Simulation summary

1. HfSiO4 [I41/amd], Ti on Hf's site next to a vacancy of Hf, charge -1, spin 1/2, about C1 symmetry, nucleus: O with 1 Si at 1.58 Å and 1 Hf at 2.00 Å, 2.9 Å from the atom with the most spin: r2SCAN on HSE06 geometries (remark: this charge is never the stable one; in a test radical the isotropic part was over 25% off the all-electron value) Fermi contact hyperfine coupling a_iso of ¹⁷O -7.88 MHz, anisotropic ¹⁷O hyperfine coupling constant b (A∥ = a + 2b) -8.88 MHz
2. monoclinic zirconia, vacancy–scandium defect pair (VO–ScZr), charge 0, spin 1/2, on the O site with 3 Zr at a mean 2.09 Å, about C1 symmetry, nucleus: O with 2 Zr at 2.03 to 2.06 Å and 1 Sc at 2.13 Å, 3.62 Å from the atom with the most spin: DD-PBE0 on HSE06 geometries Fermi contact hyperfine coupling a_iso of ¹⁷O -8.87 MHz, anisotropic ¹⁷O hyperfine coupling constant b (A∥ = a + 2b) -2.18 MHz, e²qQ/h for ¹⁷O 0.81 MHz, net spin within the atom's Voronoi cell 0.033 electrons
3. monoclinic hafnium oxide [P2_1/c, No. 14], substitutional rhodium on the hafnium site (RhHf), charge +2, spin 3/2, about C1 symmetry, nucleus: O with 1 Rh at 2.13 Å and 3 Hf at 2.20 to 2.45 Å, 2.13 Å from the atom with the most spin: hybrid DFT (HSE06) (remark: a lower, rearranged state exists) Fermi contact hyperfine coupling a_iso of ¹⁷O -4.78 MHz, anisotropic ¹⁷O hyperfine coupling constant b (A∥ = a + 2b) -2.28 MHz, e²qQ/h for ¹⁷O -4.44 MHz, asymmetry parameter η 0.32, net spin within the atom's Voronoi cell 0.065 electrons, s-projected spin magnetization within the atom's PAW sphere 0.002 electrons
4. magnesium oxide (MgO), gallium–gallium defect pair (GaMg–GaMg), charge -1, spin 1/2, about C2h symmetry, nucleus: O with 5 Mg at 2.07 to 2.14 Å and 1 Ga at 2.16 Å, 2.16 Å from the atom with the most spin, mean of 2 alike: PBEsol on HSE06 geometries (remark: this charge is never the stable one) Fermi contact hyperfine coupling a_iso of ¹⁷O -42.8 MHz, anisotropic ¹⁷O hyperfine coupling constant b (A∥ = a + 2b) -5.75 MHz, e²qQ/h for ¹⁷O -1.29 MHz, net spin within the atom's Voronoi cell 0.039 electrons
5. rutile GeO2 [P42/mnm], Rh on Ge's site, charge 0, spin 1/2, about D2h symmetry, nucleus: O with 2 Ge at 1.86 to 1.89 Å and 1 Rh at 1.95 Å, 1.95 Å from the atom with the most spin, mean of 4 alike: r2SCAN on HSE06 geometries (remark: in a test radical the isotropic part was over 25% off the all-electron value) Fermi contact hyperfine coupling a_iso of ¹⁷O -5.32 MHz, anisotropic ¹⁷O hyperfine coupling constant b (A∥ = a + 2b) -7.59 MHz
6. β-gallium oxide, hydrogen–beryllium defect pair (H(i)–Be(Ga)), charge +1, spin 1/2, on the Ga site with 4 O at a mean 1.84 Å, about C1 symmetry, nucleus: O with 3 Ga at 1.87 to 1.99 Å, 2.41 Å from the atom with the most spin: hybrid DFT (HSE06) Fermi contact hyperfine coupling a_iso of ¹⁷O -50.0 MHz, anisotropic ¹⁷O hyperfine coupling constant b (A∥ = a + 2b) -37.8 MHz, e²qQ/h for ¹⁷O 1.45 MHz, asymmetry parameter η 0.01, net spin within the atom's Voronoi cell 0.222 electrons, s-projected spin magnetization within the atom's PAW sphere 0.008 electrons
7. α-Al2O3 [R-3c], Rh on Al's site, charge +1, spin 1/2, about C1 symmetry, nucleus: O with 3 Al at 1.89 to 2.05 Å and 1 Rh at 1.98 Å, 1.98 Å from the atom with the most spin, mean of 2 alike: r2SCAN on HSE06 geometries (remark: in a test radical the isotropic part was over 25% off the all-electron value) Fermi contact hyperfine coupling a_iso of ¹⁷O -3.03 MHz, anisotropic ¹⁷O hyperfine coupling constant b (A∥ = a + 2b) -5.06 MHz
8. alpha-quartz silica [P3_221, No. 154], copper–gallium defect pair (Cu(i)–Ga(Si)), charge -1, spin 1/2, about C1 symmetry, nucleus: O with 2 Si at 1.62 Å, 3.0 Å from the atom with the most spin: hybrid DFT (HSE06) (remark: this charge is never the stable one) Fermi contact hyperfine coupling a_iso of ¹⁷O -17.9 MHz, anisotropic ¹⁷O hyperfine coupling constant b (A∥ = a + 2b) -1.85 MHz, e²qQ/h for ¹⁷O -5.62 MHz, asymmetry parameter η 0.11, net spin within the atom's Voronoi cell 0.022 electrons, s-projected spin magnetization within the atom's PAW sphere 0.002 electrons
9. tetragonal strontium titanate, substitutional gold on the titanium site (AuTi), charge -2, spin 1/2, about C1 symmetry, nucleus: O with 1 Ti at 1.84 Å, 1 Au at 2.10 Å and 4 Sr at 2.59 to 2.97 Å, 2.1 Å from the atom with the most spin, mean of 4 alike: r2SCAN on HSE06 geometries (remark: this charge is never the stable one; some of the distortion may be the host's own; in a test radical the isotropic part was over 25% off the all-electron value) Fermi contact hyperfine coupling a_iso of ¹⁷O -79.3 MHz, anisotropic ¹⁷O hyperfine coupling constant b (A∥ = a + 2b) -14.4 MHz
10. c-indium oxide, zinc–zinc defect pair (ZnIn–ZnIn), charge -1, spin 1/2, on the In site with 6 O at a mean 2.18 Å and the In site with 6 O at a mean 2.19 Å, about C1 symmetry, nucleus: O with 3 In at 2.15 to 2.21 Å and 1 Zn at 2.25 Å, 2.53 Å from the atom with the most spin: hybrid DFT (HSE06) (remark: this charge is never the stable one) Fermi contact hyperfine coupling a_iso of ¹⁷O -32.2 MHz, anisotropic ¹⁷O hyperfine coupling constant b (A∥ = a + 2b) -30.4 MHz, e²qQ/h for ¹⁷O -3.04 MHz, asymmetry parameter η 0.66, net spin within the atom's Voronoi cell 0.182 electrons, s-projected spin magnetization within the atom's PAW sphere 0.005 electrons
11. bixbyite yttrium oxide, oxygen–zirconium defect pair (O(i)–Zr(Y)), charge 0, spin 1/2, on the Y site with 6 O at a mean 2.28 Å, about C1 symmetry, nucleus: O with 4 Y at 2.23 to 2.32 Å, 2.82 Å from the atom with the most spin: r2SCAN on HSE06 geometries (remark: this charge is never the stable one; in a test radical the isotropic part was over 25% off the all-electron value) Fermi contact hyperfine coupling a_iso of ¹⁷O -7.25 MHz, anisotropic ¹⁷O hyperfine coupling constant b (A∥ = a + 2b) -5.68 MHz
12. ordered Hf0.5Zr0.5O2 [Pc, No. 7], lanthanum–carbon defect pair (LaHf–CO), polar orthorhombic phase, Hf and Zr in alternate (001) planes, charge 0, spin 1/2, on the O site with 2 Hf and 2 Zr at a mean 2.19 Å, about C1 symmetry, nucleus: O with 2 Hf at 2.02 to 2.23 Å and 1 Zr at 2.14 Å, 2.83 Å from the atom with the most spin: hybrid DFT (HSE06) (remark: this charge is never the stable one) Fermi contact hyperfine coupling a_iso of ¹⁷O -7.00 MHz, anisotropic ¹⁷O hyperfine coupling constant b (A∥ = a + 2b) -3.43 MHz, e²qQ/h for ¹⁷O 1.81 MHz, asymmetry parameter η 0.38, net spin within the atom's Voronoi cell 0.025 electrons, s-projected spin magnetization within the atom's PAW sphere 0.001 electrons